Simulation summary

| compound | symmetry | functional | result |
|---|---|---|---|
| Mg3Cd2ZnTe6 | P-4m2 | GLLB-SC | directionally averaged hole effective mass (harmonic mean) 0.355 m₀ |
| CsGaSe2 | C2/c | SOGGA | directionally averaged hole effective mass (harmonic mean) 1.174 m₀; Hill shear modulus 7.20 GPa; E_Hill 18.39 GPa; ν (Hill average) 0.276; polycrystalline longitudinal sound velocity 2.257 km s⁻¹ |